First-principles data

| Crystal | Symmetry | Case | Functional | Remark | Result | experiment |
|---|---|---|---|---|---|---|
| Ti4Ga2S | C2/m, monoclinic | - | PET-OMat-S (machine-learned potential) | - | shear modulus (Hill average) 43.89 GPa; Young's modulus (Hill average) 116.9 GPa; Poisson's ratio (Hill average) 0.332; longitudinal speed of sound in a polycrystal 5.739 km/s; transverse speed of sound in a polycrystal 2.880 km/s; elastic Debye temperature 379.5 K | - |
| Cd3P2O8 | P-1, triclinic | - | MACE-MPA-0 (machine-learned potential) | - | shear modulus (Hill average) 20.71 GPa; Young's modulus (Hill average) 55.49 GPa; Poisson's ratio (Hill average) 0.340; longitudinal speed of sound in a polycrystal 4.204 km/s; transverse speed of sound in a polycrystal 2.072 km/s; elastic Debye temperature 287.7 K | - |
| Fe2Pd3Pt2Ni | Amm2, orthorhombic | - | EAM (force field) | - | shear modulus (Hill average) 57.35 GPa; Young's modulus (Hill average) 156.3 GPa; Poisson's ratio (Hill average) 0.363; longitudinal speed of sound in a polycrystal 4.428 km/s; transverse speed of sound in a polycrystal 2.056 km/s; elastic Debye temperature 289.8 K | - |
| Mn5Ga2Sn | I-4m2, tetragonal | - | PET-OMat-S (machine-learned potential) | not the ground state | shear modulus (Hill average) 63.15 GPa; Young's modulus (Hill average) 150.8 GPa; highest zone-centre vibration of the computed cell 260.9 cm⁻¹; Poisson's ratio (Hill average) 0.194; longitudinal speed of sound in a polycrystal 4.552 km/s; transverse speed of sound in a polycrystal 2.806 km/s | - |
| SiSeS | P-4m2 | on the lattice of GeSeS | rev-vdW-DF2 | doubtful: a control may not isolate what it is meant to, or may not be quite as described | shear modulus (Hill average) 18.66 GPa; Young's modulus (Hill average) 45.05 GPa; elastic constant C11 119.7 GPa; elastic constant C12 -8.03 GPa; elastic constant C13 9.54 GPa; elastic constant C44 12.63 GPa | - |
| Pb4Sn2S3Se3 | Cm, monoclinic | - | DFT-PBEsol | - | shear modulus (Hill average) 28.28 GPa; Young's modulus (Hill average) 71.30 GPa; Poisson's ratio (Hill average) 0.261; longitudinal speed of sound in a polycrystal 3.453 km/s; transverse speed of sound in a polycrystal 1.964 km/s | - |
| YFeIn5 | P4/mmm, tetragonal | - | MACE-MPA-0 (machine-learned potential) | - | shear modulus (Hill average) 35.78 GPa; Young's modulus (Hill average) 91.25 GPa; Poisson's ratio (Hill average) 0.275; longitudinal speed of sound in a polycrystal 3.947 km/s; transverse speed of sound in a polycrystal 2.199 km/s; elastic Debye temperature 256.2 K | - |
| AsO2 | Pmna, orthorhombic | - | r2SCAN+D3(BJ) | - | shear modulus (Hill average) 30.11 GPa; Young's modulus (Hill average) 79.51 GPa; Poisson's ratio (Hill average) 0.320; density of states within about 0.4 eV of the Fermi level 0.022 states/eV per atom | - |
| KUF6 | R-3, rhombohedral | - | LDA+U | doubtful | shear modulus (Hill average) 12.49 GPa; Young's modulus (Hill average) 32.33 GPa; elastic constant C11 60.44 GPa; elastic constant C12 20.93 GPa; elastic constant C13 5.49 GPa; elastic constant C33 53.26 GPa | - |
| Lu3RuGa2Zn3 | P-62m, hexagonal | with the lattice vectors of Sc3RuGa2Zn3 | DFT-r2SCAN | doubtful | shear modulus (Hill average) 35.86 GPa; Young's modulus (Hill average) 97.97 GPa; Poisson's ratio (Hill average) 0.366; longitudinal speed of sound in a polycrystal 4.066 km/s; transverse speed of sound in a polycrystal 1.869 km/s; elastic Debye temperature 242.5 K | - |
| ScCuSe2 | R-3m | - | vdW-DF-cx | - | shear modulus (Hill average) 10.83 GPa; Young's modulus (Hill average) 30.51 GPa; elastic constant C11 71.29 GPa; elastic constant C12 26.51 GPa; elastic constant C13 43.37 GPa | - |
| InSb5Te9 | P3m1, trigonal | - | PET-OMAD-S+D3(BJ) (machine-learned potential) | - | shear modulus (Hill average) 19.10 GPa; Young's modulus (Hill average) 50.64 GPa; elastic constant C11 74.81 GPa; elastic constant C12 30.13 GPa; elastic constant C13 40.73 GPa; elastic constant C33 62.97 GPa | - |
| PtZn2Si | P63/mmc, hexagonal | - | PET-OMat-S (machine-learned potential) | - | shear modulus (Hill average) 36.32 GPa; Young's modulus (Hill average) 99.53 GPa; elastic constant C11 212.3 GPa; elastic constant C12 154.7 GPa; elastic constant C13 55.65 GPa; elastic constant C33 211.7 GPa | - |
| Nb3ZnIn2 | P4/mmm | - | DFT-r2SCAN | - | shear modulus (Hill average) 62.37 GPa; Young's modulus (Hill average) 163.6 GPa; elastic constant C11 282.4 GPa; elastic constant C12 64.37 GPa; elastic constant C13 99.61 GPa; elastic constant C33 212.6 GPa | - |
| AsNi2GaO6 | R3 | on the lattice of SbNi2GaO6 | DFT-r2SCAN | - | shear modulus (Hill average) 49.03 GPa; Young's modulus (Hill average) 130.0 GPa; elastic constant C11 257.9 GPa; elastic constant C12 103.9 GPa; elastic constant C13 45.05 GPa | - |
| P | P2/m | - | vdW-DF | - | shear modulus (Hill average) 14.94 GPa; Young's modulus (Hill average) 37.30 GPa; Poisson's ratio (Hill average) 0.248 | P (plastic crystal phase): shear modulus = 1.8 GPa; P (white, I-43m): Young's modulus = 4.61 GPa, Poisson's ratio = 0.335 |